Simulation summary

Within r2SCAN+rVV10, a surface Ti atom (bonded to H and 9 Ti, and to O of the adsorbate; 0.2 Å above the adsorbate-free surface's top heavy atom) beside reacted HCOOH (split into CHO2 (on Ti) and H (on Ti)) on clean (0001) surface of titanium (0.84 nm⁻² coverage) (remark: other products may be lower) is found to have a Ti–H bond length of 2.00 angstrom, a d_min(Ti–Ti) of 2.71 angstrom, a longest Ti-Ti bond distance of 3.09 angstrom and a distance from surface Ti to the bonded O atom of the adsorbate of 2.20 angstrom.